DFT results

LiF (100), ligand transfer F* + SiCl(CH3)3 → Cl* + SiF(CH3)3, which hands Cl to a top Li atom (originally bonded to 5 F), A = 1.18 nm² per surface cell / r2SCAN+rVV10 (remark: the product has a lower form) / r(Cl–Li) for the newly formed bond, product 2.28 Å